compound & symmetry & theory & remark & result \\
\hline
NaGeNS & Pmn2₁ & r²SCAN+rVV10 & - & ΔHf -0.6 eV per atom \\
Li₄H₃F & P6̄m2 & GGA-PBEsol & - & volume 9 Å³/atom \\
CaY2H4O2 & I4/mmm & r²SCAN & or more & effective electron mass mn* in the direction of largest mass 50 m_0 \\
RbAgBi₃ & I4mm & r²SCAN & - & ΔHf -0.2 eV per atom \\
PtSiS & R3 & G₀W₀@r²SCAN & - & min. Eg^dir (G0W0, r2SCAN start) 2.38 eV; ΔEg (direct minus fundamental, G0W0 from r²SCAN) 0.33 eV \\
Mg₂GaNbO₆ & R3 & r²SCAN & - & magnetization M 0.0 μ_B/atom \\
BaMn₂Bi₂ & P3̄m1 & r²SCAN & - & effective hole mass mh* along the direction of largest mass 1.35 m_0; splitting between the top two valence bands at the VBM 0.00 eV; minimum energy separation to the next conduction band for states near the CBM 0.77 eV; minimum energy spacing between the highest and second-highest valence bands near the band edge 0.00 eV \\
Li₄UO₅ & I4/m & r²SCAN & - & ρ 5.78 g cm⁻³; energy above the lowest-energy combination of other phases -21 meV/atom; E_coh 5.31 eV per atom \\
Zr₂PNI₂ & P2₁/m & r²SCAN+D4 & - & mh* along the lightest direction 0.19 m_0; effective hole mass mh* along the direction of largest mass 21.52 m_0; splitting between the top two valence bands at the VBM 0.11 eV; mean in-plane effective mass of electrons me* 0.31 m_0 \\
Rb₂GeF₆ & P6₃mc & r²SCAN & - & magnetization M 0.0 μ_B/atom \\
RbCl₅ & Cm & HSE & - & calculated electronic band gap 3.3 eV \\
K2TlBi2 & Pnma & r²SCAN+rVV10 & - & magnetization M 0.0 μ_B/atom \\